Computed values

Crystal, Symmetry, Case, Theory, Remark, Result, expt.
GeSi5, P2_1/m, "(001) facet, 9.5 Å film with H-terminated surfaces", DFT (PBEsol), -, E_surf with the bulk solid and H2 molecules as reference states 0.152 J/m², -
scandium nitride Sc8N5, R-3m, "neutral vacancy on the Sc sublattice (VSc) (site 1 of 4), cell size N_atoms = 52", r2SCAN+rVV10, -, DOS within ~0.4 eV of EF 0.455 states/eV per atom, -
intermetallic Sr2AuAl, R3m, "(11-20) facet, 9.0-Å-thick slab", DFT (PBEsol), -, E_surf 0.69 J/m², -
BaGe2As2, P4_2mc, "Te atom occupying an As lattice site (TeAs), substitution level 1/16", hybrid DFT (HSE06), -, substitution energy 0.47 eV, -
hafnium zirconium carbide HfZr2C3, I4/mmm, "(110) facet, 9.3-Å-thick slab", MS-PBEl, -, electron work function 3.75 eV, -
BeGeP2, Fdd2, -, GW (G₀W₀@r2SCAN), -, 50th-percentile optical transition energy 5.498 eV, -
Ru2RhAl3, P4/mmm, "(110) surface, 6.3 Å film", WC, -, calculated band gap 0.00 eV, -
CsI2Br, Pnma, -, hybrid DFT (HSE06), -, enthalpy of formation -1.08 eV atom⁻¹, -
InGeS3, -, "neutral Ge-on-S antisite (GeS) (site 3 of 3) in a sheet, cell size N_atoms = 30", DFT (r2SCAN), doubtful, ionisation energy 5.51 eV, -
intermetallic RuRh2Pt6, C2/m, "neutral vacancy on the Pt sublattice (VPt) (next to 6 Pt, 5 Rh and 1 Ru), supercell size: 36 atoms, reference: pure elements", DFT (r2SCAN), -, E_form 1.09 eV, -
cadmium zinc telluride Cd2Zn3Te5, R3m, "neutral Cd-on-Te antisite (CdTe) (site 3 of 5), cell size N_atoms = 40", DFT (PBEsol), -, calculated largest eigenvalue gap in the neighborhood of the Fermi level 0.461 eV, "Cd0.4Zn0.6Te (alloy, zincblende, F-43m): optical gap 1.7 eV (film, direct, thermally evaporated, annealed at 400 C in Ar, UV-VIS-NIR spectroscopy)"
LiBi, P4/mmm, "Sb substituting for Bi, 1 in 16", DFT (PBEsol), -, DOS within ~0.4 eV of EF 0.330 states/eV per atom, -